Calculated properties

When ordered Ge₀.₅Si₀.₅S₂ (space group I4̄, #82) is calculated with r²SCAN, the hole eff. mass (directional harmonic avg.) is 1.216 mₑ. We ran LDA on Cd₇Se₄Te₃ (space group R3m, #160) and found that its N(E) within ~0.4 eV of EF is 0.342 states/eV per atom.